DFT results

HSEsol predicts that neutral V_Br in a sheet of yttrium bromide (32-atom cell) (remark: doubtful: the cell's symmetry or starting geometry may have kept it from a lower structure) has a computed widest gap in the density of states around E_F of 4.672 eV and a maximum local spin moment of 0.119 μ_B. rev-vdW-DF2 predicts that Mg3Sn5O8 [Cmm2] has a computed VBM–CBM gap of 0.78 eV. optPBE-vdW gives Ni2WSi3 [Pmc21] a formation energy of -0.32 eV/atom. HSE06 hybrid DFT predicts that molybdenum disilicide(001) [Pnma] (12.5 Å film) has a computed VBM–CBM gap of 0.00 eV. PET-OMat-S (machine-learned potential) predicts that Pb_Mg (site 1 of 2) in LaMg2 [P63/mmc] (1 in 24) has a substitutional energy of -1.00 eV. MACE-MPA-0 (machine-learned potential) predicts that neutral V_Zn in a sheet of zinc indium sulfide (28-atom cell, from the pure elements) has an E_form of 3.50 eV. r2SCAN meta-GGA predicts that Ni8Co3Fe(10-10) [P-31m] (3.7 Å film) has an electron work function of 4.21 eV. DFT (PBEsol) predicts that MnZrP [Pnma] has an atomic volume of 14.1 Å^3/atom.